First-principles data

the reaction Al(CH3)2Cl* → Al(CH3)2* + Cl* on Al-terminated θ-CuAl2(001) precovered with 2.2 dmap per nm², 1.83 nm² cell, dmap: 1-dimethylamino-2-propoxide by optB88-vdW//rev-vdW-DF2 (remark: the same calculation in rev-vdW-DF2 missed its lab check on clean surfaces' barriers; the surface itself rearranges; getting through the layer probably has a higher barrier; it binds differently on the clean surface; the clean surface's cell may differ in width) => energy of the transition state less that on the clean surface, both relative to the gas -0.17 eV
the reaction MoI4* + Si* → MoI3* + SiI* on Si-terminated Mo3Si(110) precovered with 8.9 Si per nm², 1.35 nm² cell by r2SCAN+rVV10//rev-vdW-DF2 (remark: the same calculation in rev-vdW-DF2 missed its lab check on clean surfaces' barriers; the clean surface's value is doubtful) => energy of the transition state less that on the clean surface, both relative to the gas 1.58 eV
reaction Rh(CH2CHCHCH2)(Cp)* → Rh(CH2CHCHCH)(Cp)* + H* on Rh(111) precovered with 7.6 CO per nm², 1.57 nm² cell by RPBE//rev-vdW-DF2 (remark: only an estimate, as no saddle converged; it binds differently on the clean surface) => energy of the transition state less that on the clean surface, both relative to the gas 1.78 eV
formation of ScBr2* and Br* from ScBr3* on the Al/Sc-terminated Al3Sc(111) slab with CH3 preadsorbed at a surface density of 8.6 nm⁻², 1.16 nm² cell by rev-vdW-DF2 (remark: this method missed its lab check on clean surfaces' barriers; the barrier may be too high, as the path starts above the reactants' lowest state; the saddle has no imaginary mode on a rigid slab; it binds differently on the clean surface) => energy of the transition state less that on the clean surface, both relative to the gas 2.69 eV
reaction Ru(cod)(CO)3* + O* → Ru(CO)3* + cyclo[CH(O)CH2CH2CHCHCH2CH2CH]* on Ru(0001) precovered with 7.5 O per nm², 1.59 nm² cell, cod: 1,5-cyclooctadiene by RPBE//rev-vdW-DF2 (remark: the barrier may be far too high, as the path may not begin at the reactant's lowest pose; the path's real top is probably higher; only an estimate, as no saddle converged; the clean surface's cell may differ in width; the clean surface's value is doubtful) => energy of the transition state less that on the clean surface, both relative to the gas 1.44 eV
reaction Si3H8* → SiH3SiH2SiH2* + H* on Si-terminated PtSi(011) (axes b < a < c) precovered with 3.8 CH2CHCH2 per nm², 1.58 nm² cell by RPBE//rev-vdW-DF2 (remark: the saddle has no imaginary mode on a rigid slab; it binds differently on the clean surface) => energy of the transition state less that on the clean surface, both relative to the gas 1.03 eV
the reaction Al(CH3)2Cl* → Al(CH3)Cl* + CH3* on Al/Ni-terminated NiAl(110) precovered with 1.2 iPr-dad per nm², 1.64 nm² cell, iPr-dad: 1,4-diisopropyl-1,4-diazabutadiene by rev-vdW-DF2 (remark: this method missed its lab check on clean surfaces' barriers; the clean surface's cell may differ in width) => energy of the transition state less that on the clean surface, both relative to the gas -0.04 eV
reaction AlH3(N(CH3)3)* → AlH2(N(CH3)3)* + H* on Al-terminated Al3Ta(110) precovered with 7.2 Br per nm², 1.4 nm² cell by optB88-vdW//rev-vdW-DF2 (remark: the same calculation in rev-vdW-DF2 missed its lab check on clean surfaces' barriers; the layer has a lower arrangement that the search missed; the surface itself rearranges; may include a further rebuilding of the surface; it binds differently on the clean surface; the clean surface's value is doubtful) => energy of the transition state less that on the clean surface, both relative to the gas 1.15 eV
reaction Ni(CH2CHCH2)(Cp)* → Ni(CH2CHCH)(Cp)* + H* on Ni-terminated δ-Ni2Si(100) (axes b < a < c) precovered with 22.9 Ni per nm², 1.05 nm² cell by r2SCAN+rVV10//rev-vdW-DF2 (remark: the same calculation in rev-vdW-DF2 missed its lab check on clean surfaces' barriers; the barrier may be too high, as the path starts above the reactants' lowest state; may include the slab's own magnetism; the program warned about an electronic state; it binds differently on the clean surface) => energy of the transition state less that on the clean surface, both relative to the gas -0.52 eV
reaction H2* + Cl* → HCl* + H* on Al-terminated γ-TiAl(110) precovered with 11.0 Cl per nm², 1.37 nm² cell by optB88-vdW//rev-vdW-DF2 (remark: the same calculation in rev-vdW-DF2 missed its lab check on clean surfaces' barriers; the layer has a lower arrangement that the search missed; the barrier may be too high, as the path starts above the reactants' lowest state; the surface itself rearranges; the layer rearranges into a lower form than its reference; may include a further rebuilding of the surface; the layer is metastable) => energy of the transition state less that on the clean surface, both relative to the gas 1.31 eV
N2O(a) → NO(a) + N(a) on the Ir(111) surface with a preadsorbed oxygen density of 9.7 atoms/nm², 1.03 nm² cell by RPBE//rev-vdW-DF2 (remark: the layer rearranges into a higher form than its reference, and a lower one may exist; the search may have missed a lower arrangement of the layer; it binds differently on the clean surface) => energy of the transition state less that on the clean surface, both relative to the gas 1.36 eV
elementary step AlH(CH3)2* → Al(CH3)2* + H* on the EtCp-precovered (2.5 per nm²) Al-terminated RuAl(100) surface, 1.61 nm² cell by optB88-vdW//rev-vdW-DF2 (remark: the same calculation in rev-vdW-DF2 missed its lab check on clean surfaces' barriers; the layer rearranges into a higher form than its reference, and a lower one may exist; the search may have missed a lower arrangement of the layer; the clean surface's cell may differ in width) => energy of the transition state less that on the clean surface, both relative to the gas 1.14 eV
the reaction HF* → F* + H* on Si-terminated MnP-type RhSi(011) (axes b < a < c) precovered with 10.1 F per nm², 1.58 nm² cell by RPBE//rev-vdW-DF2 (remark: the layer has a lower arrangement that the search missed; the surface itself rearranges; counts from the reactant's rearranged layer; the top may be too high, as its layer is in a higher form than the reactant's; may include a further rebuilding of the surface) => energy of the transition state less that on the clean surface, both relative to the gas 0.37 eV
Si3H8(ads) → SiH3SiH2(ads) + SiH3(ads) on Si-terminated MoSi2(112) (tetragonal phase) precovered with 9.7×10¹⁴ CO per cm², 1.24 nm² cell by rev-vdW-DF2 (remark: this method missed its lab check on clean surfaces' barriers; the layer has a lower arrangement that the search missed; the surface itself rearranges; counts from the reactant's rearranged layer; may include a further rebuilding of the surface; only an estimate, as no saddle converged; it binds differently on the clean surface) => energy of the transition state less that on the clean surface, both relative to the gas 2.36 eV
H abstraction, Mo((CH3)3CN)2(N(CH3)2)2(ads) → Mo((CH3)3CN)2(CH3NCH2)(N(CH3)2)(ads) + H(ads), on Mo(321) with 5.4 Al atoms/nm² preadsorbed, 1.67 nm² cell by r2SCAN+rVV10//rev-vdW-DF2 (remark: the same calculation in rev-vdW-DF2 missed its lab check on clean surfaces' barriers; the clean surface's value is doubtful) => energy of the transition state less that on the clean surface, both relative to the gas 1.97 eV
the reaction Co(tmeda)Cl2* → CoCl2* + tmeda* on Si-terminated CoSi2(111) precovered with 6.1 I per nm², 1.49 nm² cell, tmeda: tetramethylethylenediamine by rev-vdW-DF2 (remark: this method missed its lab check on clean surfaces' barriers; the layer rearranges into a higher form than its reference, and a lower one may exist; the search may have missed a lower arrangement of the layer; getting through the layer probably has a higher barrier; it binds differently on the clean surface) => energy of the transition state less that on the clean surface, both relative to the gas 1.56 eV
dissociation of adsorbed SiH3CH3 into adsorbed CH3 and SiH3 on the Si-terminated NbSi2(10-12) surface precovered with 13.7 silicon atoms per nm², 1.53 nm² cell by optB88-vdW//rev-vdW-DF2 (remark: the same calculation in rev-vdW-DF2 missed its lab check on clean surfaces' barriers; the layer has a lower arrangement that the search missed; the clean surface was searched harder than the layer; it binds differently on the clean surface) => energy of the transition state less that on the clean surface, both relative to the gas 0.67 eV
dissociation of adsorbed SiH3CH3 into adsorbed CH3 and SiH3 on the Ni/Si-terminated NiSi(111) surface bearing 1.3 N,N'-diisopropylacetamidinate (iPr-amd) per nm², 1.54 nm² cell, iPr-amd: N,N'-diisopropylacetamidinate by rev-vdW-DF2 (remark: this method missed its lab check on clean surfaces' barriers; the clean surface was searched harder than the layer; only an estimate, as no saddle converged; the clean surface's cell may differ in width; it binds differently on the clean surface) => energy of the transition state less that on the clean surface, both relative to the gas -0.15 eV
splitting of surface-bound SiH2Cl2 into adsorbed SiH2Cl and one chlorine adatom on the silicon-terminated (112) face of tetragonal WSi2 precovered with 12.9 oxygen atoms per square nanometer, 1.24 nm² cell by optB88-vdW//rev-vdW-DF2 (remark: the same calculation in rev-vdW-DF2 missed its lab check on clean surfaces' barriers; the barrier may be too high, as the path starts above the reactants' lowest state; the surface itself rearranges; the layer rearranges into a higher form than its reference, and a lower one may exist; may include a further rebuilding of the surface; it binds differently on the clean surface) => energy of the transition state less that on the clean surface, both relative to the gas 2.03 eV
formation of SiCl3* and H* from SiHCl3* on the Co/Si-terminated CoSi(100) slab with CO preadsorbed at a surface density of 3.4 nm⁻², 1.17 nm² cell by rev-vdW-DF2 (remark: this method missed its lab check on clean surfaces' barriers; an earlier saddle may be higher; the clean surface's value is doubtful) => energy of the transition state less that on the clean surface, both relative to the gas 0.21 eV
splitting of surface-bound AlI3 into adsorbed AlI2 and one iodine adatom on the aluminum-terminated (110) face of Al3Ti precovered with 8.6 bromine atoms per square nanometer, 1.4 nm² cell by rev-vdW-DF2 (remark: this method missed its lab check on clean surfaces' barriers; the layer has a lower arrangement that the search missed; the surface itself rearranges; counts from the reactant's rearranged layer; the top may be too high, as its layer is in a higher form than the reactant's; may include a further rebuilding of the surface; it binds differently on the clean surface) => energy of the transition state less that on the clean surface, both relative to the gas 3.24 eV
reaction SiH3N(CH3)2* → N(CH3)2* + SiH3* on Si-terminated IrSi(011) (axes b < a < c) precovered with 19.1 Ir per nm², 1.57 nm² cell by r2SCAN+rVV10//rev-vdW-DF2 (remark: the same calculation in rev-vdW-DF2 missed its lab check on clean surfaces' barriers; only an estimate, as no saddle converged; a reactant or product has no intact minimum; the clean surface's value is doubtful; further bonds break past the saddle) => energy of the transition state less that on the clean surface, both relative to the gas -0.26 eV
splitting of surface-bound SiH3Cl into adsorbed SiH2Cl and one hydrogen adatom on the silicon-terminated (10-12) face of TaSi2 precovered with 7.9 bromine atoms per square nanometer, 1.53 nm² cell by rev-vdW-DF2 (remark: this method missed its lab check on clean surfaces' barriers; the layer has a lower arrangement that the search missed; the surface itself rearranges; may include a further rebuilding of the surface; it binds differently on the clean surface) => energy of the transition state less that on the clean surface, both relative to the gas 1.74 eV